Simulation summary

crystal	symmetry	system	measured	functional	result
LiIrS2	P-3m1	-	-	HSE	computed VBM–CBM gap 2.2 eV
NbOCl3	Imm2, #44	-	-	r2SCAN+D4	net magnetic moment μ 0.0 μ_B/atom
FeCoP5S	C2/m, #12	-	-	r²SCAN	mass density 4.38 g/cm³; formation energy ΔE_cp relative to the most competing phases 35 meV atom⁻¹; cohesion energy 4.09 eV/atom
WMo2B2	P4/mbm	-	-	r²SCAN	mass density 11.56 g/cm³; cohesion energy 6.69 eV/atom; Fermi-level density of states 0.458 per eV per atom
GaRhO3	R3c	-	-	r²SCAN	ε_static (polaron model input) 12.5
Nb2Se3S3	Pm, #6	-	-	rev-vdW-DF2	mass density 5.44 g/cm³; Fermi-level density of states 0.313 per eV per atom
Ta2AlC MAX phase	P63/mmc, #194	wavelength: 633, thickness: 10	-	r2SCAN+rVV10	lowest principal plasma energy 2.48 eV; optical reflectivity at a wavelength of 633 nm 48 %; LSPR quality factor −ε′/ε″ (λ = 633 nm) 0.00; color coordinate L* 73; colour coordinate a* 3; CIELAB b* 4
MgPtSn	R-3m, #166	wavelength: 633, thickness: 10	-	r2SCAN, from the optical spectrum	free-carrier plasma frequency ω_p 5.67 eV
orthorhombic Ru2Ge3	-	-	band gap 0.52 eV (orthorhombic, resistivity vs temperature)	r2SCAN+rVV10	computed smallest direct band-gap energy E_g,dir 0.54 eV
Li2Co3O6	C2/m, #12	-	-	r2SCAN+U	atomic volume 9 A^3/atom
NbGe2	Fddd	-	NbGe2 (CrSi2 type, P6222): band gap 0 eV (metallic, no gap)	r²SCAN	computed VBM–CBM gap 0.0 eV
CsScSn2O6	C2/m	-	-	DD-r2SCANH with spin-orbit coupling	excess of the smallest direct bandgap over the fundamental bandgap at the DD-r2SCANH level 0.00 eV